Computed values

crystal; space group; theory; result
GeClF; P1, no. 1; r2SCAN+rVV10; "F 2p orbital occupancy per atom 5.6; VBM-referenced center of mass of the occupied F 2p partial DOS -4.46 eV"
Ta₄Pd₃Te₁₆; C2/m, no. 12; r2SCAN+rVV10; "Pd 4d orbital occupancy per atom 9.2; normalized first moment of the occupied Pd 4d projected density of states about EF -3.69 eV; Ta 5d orbital occupancy per atom 4.0; normalized first moment of the occupied Ta 5d projected density of states about EF -2.90 eV; Te 5s orbital occupancy per atom 1.8; normalized first moment of the occupied Te 5s projected density of states about EF -11.46 eV"
ScV₂Pd₉; P4/mmm, no. 123; r2SCAN; "Sc 3d orbital occupancy per atom 1.7; normalized first moment of the occupied Sc 3d projected density of states about EF -2.81 eV; V 3d orbital occupancy per atom 3.6; normalized first moment of the occupied V 3d projected density of states about EF -2.05 eV; Pd 4d orbital occupancy per atom 9.3; normalized first moment of the occupied Pd 4d projected density of states about EF -3.05 eV"
YAgSnTe₃; Cmcm, no. 63; r2SCAN+rVV10; "Te 5s orbital occupancy per atom 1.8; VBM-referenced center of mass of the occupied Te 5s partial DOS -11.12 eV; Te 5p orbital occupancy per atom 4.5; VBM-referenced center of mass of the occupied Te 5p partial DOS -2.49 eV"
Ba₃Ag₄Ga₄; Immm, no. 71; r2SCAN; "Ga 4p orbital occupancy per atom 2.5; normalized first moment of the occupied Ga 4p projected density of states about EF -1.90 eV"
YNiZnGa₂; I4̄m2, no. 119; r2SCAN; "Y 4d orbital occupancy per atom 2.1; normalized first moment of the occupied Y 4d projected density of states about EF -2.30 eV; Ni 3d orbital occupancy per atom 8.9; normalized first moment of the occupied Ni 3d projected density of states about EF -1.63 eV; Zn 3d orbital occupancy per atom 9.9; normalized first moment of the occupied Zn 3d projected density of states about EF -7.63 eV"
SrGaSi; P6₃/mmc, no. 194; r2SCAN; "Ga 4s orbital occupancy per atom 1.1; normalized first moment of the occupied Ga 4s projected density of states about EF -7.71 eV; Ga 4p orbital occupancy per atom 2.7; normalized first moment of the occupied Ga 4p projected density of states about EF -3.30 eV; Si 3p orbital occupancy per atom 3.3; normalized first moment of the occupied Si 3p projected density of states about EF -3.21 eV"
MoNi₁₂Zn₃; P4/mmm, no. 123; r2SCAN; "Mo 4d orbital occupancy per atom 5.4; normalized first moment of the occupied Mo 4d projected density of states about EF -3.77 eV; Ni 3d orbital occupancy per atom 8.9; normalized first moment of the occupied Ni 3d projected density of states about EF -2.02 eV; Zn 3d orbital occupancy per atom 10; normalized first moment of the occupied Zn 3d projected density of states about EF -7.27 eV"
SrAgGa3; I-4m2; r2SCAN; "Ag 4d orbital occupancy per atom 9.7; normalized first moment of the occupied Ag 4d projected density of states about EF -5.20 eV; Ga 4s orbital occupancy per atom 1.2; normalized first moment of the occupied Ga 4s projected density of states about EF -6.56 eV; Ga 4p orbital occupancy per atom 2.5; normalized first moment of the occupied Ga 4p projected density of states about EF -2.85 eV"
CaFe4Sn6; Fmm2; r2SCAN; "Fe 3d orbital occupancy per atom 6.9; normalized first moment of the occupied Fe 3d projected density of states about EF -2.64 eV; Sn 5s orbital occupancy per atom 1.6; normalized first moment of the occupied Sn 5s projected density of states about EF -7.58 eV; Sn 5p orbital occupancy per atom 2.8; normalized first moment of the occupied Sn 5p projected density of states about EF -3.38 eV"
LiTlSnBr6; P-31c; r2SCAN+rVV10; "Tl 6s orbital occupancy per atom 2.0; VBM-referenced center of mass of the occupied Tl 6s partial DOS -3.38 eV; Tl 6p orbital occupancy per atom 0.8; Sn 5s orbital occupancy per atom 1.2; VBM-referenced center of mass of the occupied Sn 5s partial DOS -7.80 eV; Sn 5p orbital occupancy per atom 1.9"
BiIn₂MoO₈; Cmmm, no. 65; r2SCAN; "Bi 6s orbital occupancy per atom 1.4; normalized first moment of the occupied Bi 6s projected density of states about EF -8.94 eV; Bi 6p orbital occupancy per atom 1.1; normalized first moment of the occupied Bi 6p projected density of states about EF -4.90 eV; In 5s orbital occupancy per atom 0.5; normalized first moment of the occupied In 5s projected density of states about EF -5.98 eV"